DFT results

YLuAl2O6 (No. 123)
functional: GGA-PBEsol
volume per atom: 9.8 A^3/atom

SrNiPdAlSi (No. 28)
functional: GGA-PBEsol
volume per atom: 17.6 A^3/atom

C2Si3 (No. 74)
functional: GFN1-xTB (tight binding)
volume per atom: 13.5 A^3/atom

LiRuNiGa (No. 216)
functional: TM
volume per atom: 12.0 A^3/atom